At the r2SCAN+rVV10 level, the etch step (*Si)3SiH + Br2(g) → (*Si)3SiBr + HBr(g) (Br2 replacing H) on Si(111) with one H on each top Si atom (1.15 nm² cell) (remark: other bonds change too; the saddle covers only part of the step) shows a Si-Br separation at the saddle point (bond formed in the reaction) of 3.65 angstrom, a H-Br separation at the saddle point (bond formed in the reaction) of 3.04 angstrom, a Br-Br interatomic distance at the saddle point, a bond the reaction breaks of 2.72 angstrom, a silicon-hydrogen distance in the transition-state geometry, for the bond that breaks of 1.49 angstrom and a lower-bound estimate of the imaginary harmonic frequency at the transition state of 335 cm^-1.